Calculated properties

compound & space group & system & theory & remark & result \\
\hline
D019 MoIr$_3$ & - & Co substituting for Mo, doped with 16.7% cobalt & DFT (PBEsol) & - & lattice constant a 5.461 Å; lattice constant c 4.361 Å; mean distance from the doped site to its 12 nearest neighbours 2.709 Å; change in volume per atom -0.914 % \\
(110)-oriented ZrMnRh$_2$ surface & #225 & 6.6 Å thick film & hybrid DFT (HSE06) & - & net magnetic moment 1.1 μB per atom \\
NaLaHf$_2$O$_6$ & #44 & neutral antisite La on the Hf sublattice, 30-atom supercell, referenced to the pure elements & r²SCAN+D3(BJ) & doubtful: it includes the strain energy of another functional's geometry & formation energy 4.9 eV \\
BaCaPt$_2$Ga$_2$ & #164 & Hf substituting for Ca, substitution level 1/4 & DFT-LDA & - & density of states within about 0.4 eV of the Fermi level 0.621 states/eV per atom \\
Pt2Si & P31m & - & hybrid DFT (HSE06) & - & density of states within about 0.4 eV of the Fermi level 0.161 states/eV per atom \\
YCu3P2 & P-1 & - & HSE12s & - & density of states within about 0.4 eV of the Fermi level 0.182 states/eV per atom \\
Sc$_6$P$_3$As$_2$Sb & #12 & neutral P-site vacancy (site 2 of 2), periodic cell with 36 atoms & DFT (PBEsol) & doubtful: it relaxed to a cell whose proportions differ from the given one's by over 8% & density of states within about 0.4 eV of the Fermi level 0.266 states/eV per atom \\
MgPtPd4 & Cmmm & neutral Pd vacancy (site 1 of 2), 36-atom cell, from the pure elements & r²SCAN+D3(BJ)-ATM & doubtful: it includes the strain energy of another functional's geometry & formation energy 1.5 eV \\